Simulation summary

With r2SCAN, we obtain for Zr₂VPtN (P4/mmm) a real part of the relative permittivity at 633 nm of 5.9 and an ε_2 at 633 nm of 20.
With r2SCAN, we obtain for LaMgZn11 (C2/m) a real part of the relative permittivity at 633 nm of -19 and an ε_2 at 633 nm of 40.
Calculations on La₂MnGa₆ (Fm3̄m) with r2SCAN yield a real part of the relative permittivity at 633 nm of -1.7 and an ε_2 at 633 nm of 22.
Calculations on Y5P4O (I4) with r2SCAN yield a real part of the relative permittivity at 633 nm of 9.7 and an ε_2 at 633 nm of 5.7.
Calculations on CaIrSiN (P4/nmm) with r2SCAN yield a real part of the relative permittivity at 633 nm of 3.4 and an ε_2 at 633 nm of 9.4.
With r2SCAN, we obtain for LiYPd₂P₂ (P3̄m1) a real part of the relative permittivity at 633 nm of -1.5 and an ε_2 at 633 nm of 4.9.
With r2SCAN, we obtain for Ag₃IF₃ (C2/m) a real part of the relative permittivity at 633 nm of 0.21 and an ε_2 at 633 nm of 3.9.
Calculations on Pd3Cu2Au3 (Immm) with r2SCAN yield a real part of the relative permittivity at 633 nm of -7.9 and an ε_2 at 633 nm of 16.
With r2SCAN, we obtain for Heusler Rh₂MnSn a real part of the relative permittivity at 633 nm of 2.9 and an ε_2 at 633 nm of 15.
With r2SCAN, we obtain for La₃Cu₄P₄O₂ (I4/mmm) a real part of the relative permittivity at 633 nm of 13 and an ε_2 at 633 nm of 3.9.
With r2SCAN, we obtain for MoCr₂Rh₅ (I4/mmm) a real part of the relative permittivity at 633 nm of -18 and an ε_2 at 633 nm of 35.
Calculations on HfZr2NiIr2Al3 (Amm2) with r2SCAN yield a real part of the relative permittivity at 633 nm of 5.0 and an ε_2 at 633 nm of 23.